rev-vdW-DF2 run on elementary step CH3CH2C(O)CHCHC* + * → CH3CHC(O)CHCHC* + H* on Rh(211) (remark: not checked against measurements) finished: energy change of the surface reaction, each species adsorbed on its own = -0.17 eV
optB88-vdW//rev-vdW-DF2 run on reaction Mo(CH3NCH2)(N(CH3)2)* → Mo(N(CH3)2)* + CH3NCH2* on Mo(321) (remark: the same calculation in rev-vdW-DF2 missed its lab check) finished: activation energy (E_a) relative to the adsorbed reactant state = 0.79 eV
ωB97X-D3(BJ) run on gaseous VMe3, name: trimethylvanadium finished: Hirshfeld charge on V = 0.56 e, net Hirshfeld charge of each methyl (CH3) ligand = -0.18 e, Hirshfeld spin population on the V atom = 2.00, Hirshfeld spin population ρ_spin of each coordinated methyl group = 0
r²SCAN run on F occupying the oxygen site in amorphous 2:2:1 In-Ga-Zn oxide, charge -1, as a fluoride ion, with two electrons trapped near it, with F bonded to In at 2.18 Å, In at 2.27 Å, In at 2.37 Å, Zn at 2.48 Å (remark: a learned potential made the glass; in a larger cell the conduction band may take its electrons) finished: highest harmonic vibrational frequency of the defect atoms (host fixed) = 392 cm-1, AIM charge q(F) of that atom = -0.81 e